Q: What does HSE06 on r2SCAN geometries give for an In atom (neighbours O at 2.02, 2.04, 2.10, 2.17 and 2.39 Å; nearest metal Zn at 2.95 Å; 4.6 Å from the defect) at interstitial H (charge 0; as H on metal; nearest metals In at 1.8 Å, Ga at 3.0 Å, Ga at 3.6 Å, Zn at 3.6 Å and Zn at 4.3 Å) in InGaZnO₄ (amorphous, low density, 4.75 g/cm³) (remark: a learned potential made the glass; the structure isn't a minimum in HSE06; this method's Ga and In couplings were 30 to 70% too small in two measured radicals; the isotropic part lacks core polarization; this form is never the stable one in HSE06)?
A: The a_iso(¹¹⁵In) is -76.1 MHz, the smallest-magnitude eigenvalue of the In-115 hyperfine matrix is -64.8 MHz, the principal ¹¹⁵In hyperfine coupling constant of intermediate magnitude is -81.1 MHz and the principal value of A(¹¹⁵In) with the largest magnitude is -82.4 MHz.